Calculated properties

| Formula | Case | Functional | Remark | Result |
|---|---|---|---|---|
| gaseous methanesulfonic acid (MeSO3H) | S atom (bonded to 3 O and C), isolated molecule | all-electron r2SCAN ΔSCF on r2SCAN+rVV10 geometries | - | sulfur 2p3/2 core-electron binding energy shift (ΔCEBE) from S bonded to 2 H in gaseous H2S 4.33 eV |
| α-cristobalite SiO2 (101) with a trimethylsiloxy grafting density of 2.4 nm⁻² and a surface OH density of 2.4 nm⁻² | S atom (bonded to C and Si of the surface) of reacted atomic S (turned into CH3S (with CH3 from the slab, on Si)), coverage 0.61 per nm² | HSE06 ΔSCF on r2SCAN+rVV10 geometries | not checked against measurements; one of several forms of this termination; other products may be lower | sulfur 2p3/2 core-electron binding energy shift (ΔCEBE) from S bonded to 2 H in gaseous H2S -2.99 eV |
| bare α-Al2O3 (1-102) substrate | S atom (in C2H5S; bonded to C, and to Al of the surface; accepting an H bond from O) of reacted EtSH (split into C2H5S (on Al) and H (on O)), coverage 0.82 per nm² | PBEsol ΔSCF on r2SCAN+rVV10 geometries | not checked against measurements; other products may be lower | S 2p3/2 BE shift from S bonded to H and C in ethyl mercaptan vapor -2.41 eV |
| bare Si(111), with adatoms and rest atoms (2×2) | S atom (in C2H5S; bonded to C, and to Si of the surface) of reacted EtSH (split into C2H5S (on Si) and H (on Si)), coverage 0.65 per nm² | PBEsol ΔSCF on r2SCAN+rVV10 geometries | not checked against measurements; the real surface's full reconstruction is left out; other products may be lower | S 2p3/2 BE shift from S bonded to H and C in ethyl mercaptan vapor -2.40 eV |
| bare hexagonal La2O3(0001) | S atom (in F4S; bonded to 4 F) of reacted SF6 (split into F4S (on La) and 2 × F (on La)), coverage 0.83 per nm² | PBEsol ΔSCF on r2SCAN+rVV10 geometries | not checked against measurements; other products may be lower; a little less sure, as it converged slowly | sulfur 2p3/2 core-electron binding energy shift (ΔCEBE) from S bonded to 6 F in gaseous SF6 -5.41 eV |
| bare rutile-phase TiO2 (110) substrate | S atom (in SH; bonded to H, and to Ti of the surface; accepting an H bond from O) of the adsorbed product of the step H2S → SH* + H* (H2S dissociates at a bond to H), coverage 0.87 per nm² | PBEsol ΔSCF on r2SCAN+rVV10 geometries | not checked against measurements; the product may have lower forms | sulfur 2p3/2 core-electron binding energy shift (ΔCEBE) from S bonded to 2 H in gaseous H2S -2.74 eV |